Calculated properties

- PbSe2 [Pa-3, No. 205], ε_biax = +1.2% in the (111) plane: GFN1-xTB (tight binding) (remark: without LO-TO splitting) maximum zone-center phonon frequency (no LO-TO splitting) 295 1/cm
- CsC2O2 [C2/m, No. 12]: DFT-PBEsol (remark: without LO-TO splitting) maximum zone-center phonon frequency (no LO-TO splitting) 1780 1/cm